First-principles data

At the DFT-r2SCAN level, Au2AgSb [No. 123] shows a volume per atom of 19.6 Å³/atom. According to AM05, LiAg2NbSe4 [No. 111] has a computed VBM–CBM gap of 1.19 eV. According to DFT-HSE06, Zr2CoSi3 [P63/mmc] has an elastic stiffness coefficient c33 of 389.7 GPa, an elastic stiffness coefficient c44 of 101.4 GPa, a ν (Hill average) of 0.243, a longitudinal sound speed in the polycrystalline material of 7.189 km/s, a shear sound speed (polycrystalline) of 4.191 km/s and a Debye temperature derived from elastic moduli of 569.5 K. At the rVV10 level, C6H16B2Cl4N2 [No. 2] ((001)-plane biaxial strain: +4.5%) (remark: doubtful) shows a reciprocal of the direction-averaged inverse hole effective mass of 4.601 m_0. At the DFT-r2SCAN level, Sr3Ag2Zn2P4 [P-3m1] shows a lattice constant a of 4.290 Å, a lattice constant c of 15.39 Å, a ρ_calc of 4.965 g/cm^3 and an average nearest-neighbor distance of 2.656 Å. At the DFT-r2SCAN level, BaZnGa2Ge [No. 5] shows a volume per atom of 22.2 Å³/atom. At the rVV10 level, C4H6Cl10Ge4 [No. 2] ([010] axis strained uniaxially by +0.5%) shows a volume per atom of 19.0 Å³/atom. According to BEEF-vdW, Te3As4 [R-3m] (remark: doubtful) has a density of states within about 0.4 eV of the Fermi energy of 0.200 states/eV per atom. According to DFT-r2SCAN, AgScSe2 [No. 156] has an elastic stiffness coefficient c13 of 49.27 GPa, an elastic stiffness coefficient c33 of 105.0 GPa, an elastic stiffness coefficient c44 of 9.57 GPa, a ν (Hill average) of 0.375, a longitudinal sound speed in the polycrystalline material of 4.004 km/s and a shear sound speed (polycrystalline) of 1.793 km/s. At the DFT-HSE06 level, Sr2FeZnO6 [No. 225] (pressure: 6 GPa) shows a largest atomic spin magnetic moment of 2.649 μ_B. At the DFT-r2SCAN level, Sc3TaCo4 [P4/mmm] (+2% biaxial strain in the (001) plane) shows a volume per atom of 15.1 Å³/atom. At the DFT-PBEsol level, ordered Cd0.8Zn0.2O [No. 160] shows a volume per atom of 15.4 Å³/atom.